DFT results

Within hybrid DFT (HSE06), a Rh substitutional on vanadium (Rh_V) in A15 V₃Ge in Pm3̄n, cubic (1 in 24) is found to have a near-Fermi-level density of states (DOS, window half-width ≈ 0.4 eV) of 0.700 states/eV per atom. Within LDA (VWN), the La-Pd-Rh-Hg compound LaPd₂Rh₂Hg in Imm2, orthorhombic is found to have a near-Fermi-level density of states (DOS, window half-width ≈ 0.4 eV) of 1.018 states/eV per atom. Nb₃VN₄ (niobium vanadium nitride) in P3m1, trigonal was studied in r2SCAN+SOC, where its near-Fermi-level density of states (DOS, window half-width ≈ 0.4 eV) equals 0.450 states/eV per atom. A Fe substitutional on Ti (Fe_Ti) in cubic titanium trialuminide (1 in 8) was studied in HISS, where its near-Fermi-level density of states (DOS, window half-width ≈ 0.4 eV) equals 0.365 states/eV per atom, its near-E_F spin polarization equals -7.11 %, its net μ_spin per cell equals 5.688 μB and its max. atomic spin moment m_s equals 3.063 μB. Within DFT (PBEsol), As substituting for Sc (8-fold site) in Sc5Si3 in P63/mcm (1 in 20) is found to have a near-Fermi-level density of states (DOS, window half-width ≈ 0.4 eV) of 0.708 states/eV per atom. Within hybrid DFT (HSE06), a Fe substitutional on Ir (Fe_Ir) in IrGe₄ (iridium germanide) in P3₁21, trigonal (1 in 6) is found to have a near-Fermi-level density of states (DOS, window half-width ≈ 0.4 eV) of 0.172 states/eV per atom. Within v2-sregTM, Y substituting for Sc in ScGeSe in P4/nmm (12.5% Y) (remark: doubtful) is found to have a near-Fermi-level density of states (DOS, window half-width ≈ 0.4 eV) of 0.359 states/eV per atom. An In substitutional on Ag (In_Ag) (10-fold site) in Sr-Ag-Ga compound SrAg₈Ga₄ in P1̄, triclinic (1 in 16) was studied in OFR2, where its near-Fermi-level density of states (DOS, window half-width ≈ 0.4 eV) equals 0.304 states/eV per atom. Within BEEF-vdW, a neutral Rh-on-Sb antisite (site 2 of 3) in Sr2Rh3AgSb4 in P-4m2 (30-atom cell) is found to have a near-Fermi-level density of states (DOS, window half-width ≈ 0.4 eV) of 0.652 states/eV per atom. Within DFT (PBEsol), a Cl substitutional on C (Cl_C) (next to 3 Hf, 1 Nb and 2 V) in VHf₂NbC₄ (vanadium hafnium niobium carbide) in P1̄, triclinic (1 in 16) is found to have a near-Fermi-level density of states (DOS, window half-width ≈ 0.4 eV) of 0.326 states/eV per atom. A Mo substitutional on Nb (Mo_Nb) in NbS (niobium(II) sulfide) in P3̄m1, trigonal (1 in 18) was studied in TM, where its near-Fermi-level density of states (DOS, window half-width ≈ 0.4 eV) equals 0.637 states/eV per atom. A neutral Sc-site vacancy (V_Sc) (5-fold site) in Sc₁₀As₃Se₃ in P31m, trigonal (48-atom cell) was studied in hybrid DFT (HSE06), where its near-Fermi-level density of states (DOS, window half-width ≈ 0.4 eV) equals 0.536 states/eV per atom.